First-principles data

When Cd₅HgS₄Te₂ (space group P3m1, trigonal) is calculated with r2SCAN, the elastic constant C44 is 12.51 GPa, the Poisson's ratio (Hill average) is 0.369, the longitudinal speed of sound in a polycrystal is 3.582 km/s, the transverse speed of sound in a polycrystal is 1.632 km/s and the elastic Debye temperature is 179.2 K.
We ran SevenNet-l3i5 (machine-learned potential) on GeSi₄Sn (space group P-3m1, trigonal) and found that its elastic constant C44 is 30.96 GPa, its Poisson's ratio (Hill average) is 0.295, its Vickers hardness (empirical estimate) is 5.265 GPa, its longitudinal speed of sound in a polycrystal is 5.762 km/s, its transverse speed of sound in a polycrystal is 3.106 km/s and its elastic Debye temperature is 361.6 K.
We ran SevenNet-0 (machine-learned potential) on CuRh₄Sc₅ (space group P4/mmm, tetragonal) and found that its elastic constant C44 is 23.25 GPa, its Poisson's ratio (Hill average) is 0.427, its longitudinal speed of sound in a polycrystal is 4.942 km/s, its transverse speed of sound in a polycrystal is 1.759 km/s and its elastic Debye temperature is 231.1 K.
When Co₂NiPd₃ (space group P3m1, trigonal) is calculated with EAM (force field), the elastic constant C44 is 44.13 GPa, the Poisson's ratio (Hill average) is 0.358, the longitudinal speed of sound in a polycrystal is 4.819 km/s, the transverse speed of sound in a polycrystal is 2.267 km/s and the elastic Debye temperature is 321.7 K.
We ran PET-OMat-S (machine-learned potential) on HgS (space group R3m, rhombohedral) and found that its elastic constant C44 is 14.01 GPa, its Poisson's ratio (Hill average) is 0.350, its longitudinal speed of sound in a polycrystal is 3.138 km/s, its transverse speed of sound in a polycrystal is 1.507 km/s and its elastic Debye temperature is 168.2 K. In the lab, HgS (cinnabar, P3121) shows a longitudinal speed of sound of 2.4 km/s and a transverse speed of sound of 1.27 km/s. In the lab, HgS (phase not stated) shows a Debye temperature of 152 K (calorimetric, extrapolated to 0 K).
When AuCuHgSnTe₄ (space group I-4, tetragonal) is calculated with SevenNet-0 (machine-learned potential), the elastic constant C44 is 11.08 GPa, the Poisson's ratio (Hill average) is 0.405, the longitudinal speed of sound in a polycrystal is 2.761 km/s, the transverse speed of sound in a polycrystal is 1.104 km/s and the elastic Debye temperature is 116.3 K.
We ran EAM (force field) on Al₅Co₄Ni (space group P4/mmm, tetragonal) and found that its elastic constant C44 is 70.00 GPa, its Poisson's ratio (Hill average) is 0.394, its longitudinal speed of sound in a polycrystal is 5.465 km/s, its transverse speed of sound in a polycrystal is 2.286 km/s and its elastic Debye temperature is 326.4 K.
We ran MACE-MPA-0 (machine-learned potential) on S₃Sr (space group P-42₁m, tetragonal) and found that its elastic constant C44 is 4.63 GPa, its Poisson's ratio (Hill average) is 0.382, its longitudinal speed of sound in a polycrystal is 3.573 km/s, its transverse speed of sound in a polycrystal is 1.561 km/s and its elastic Debye temperature is 182.7 K.
We ran PBEsol on Ag₂CsPS₄ (space group I-42m, tetragonal) and found that its elastic constant C44 is 4.04 GPa.
When As₃Ga₈P₄Sb (space group P3m1, trigonal) is calculated with MACE-MPA-0 (machine-learned potential), the elastic constant C44 is 31.57 GPa, the Poisson's ratio (Hill average) is 0.284, the Vickers hardness (empirical estimate) is 5.349 GPa, the longitudinal speed of sound in a polycrystal is 5.029 km/s, the transverse speed of sound in a polycrystal is 2.764 km/s and the elastic Debye temperature is 322.5 K.
When BrInSe (space group P6₃mc, hexagonal) is calculated with PET-OMAD-S+D3(BJ) (machine-learned potential) (remark: doubtful: the cell is unstable against strain in DFT), the elastic constant C44 is 9.56 GPa and the Poisson's ratio (Hill average) is 0.309.
We ran SG4 on In₂Nb₃Zn (space group P4/mmm, tetragonal) (in the unit cell of Zr₃ZnIn₂) and found that its elastic constant C44 is 62.59 GPa, its Poisson's ratio (Hill average) is 0.272, its longitudinal speed of sound in a polycrystal is 4.173 km/s, its transverse speed of sound in a polycrystal is 2.334 km/s and its elastic Debye temperature is 284.3 K.